{"formula": "CuAu5In", "sg": "P21/m", "xc": "r2SCAN", "theoretical E_gap [eV]": 0.00}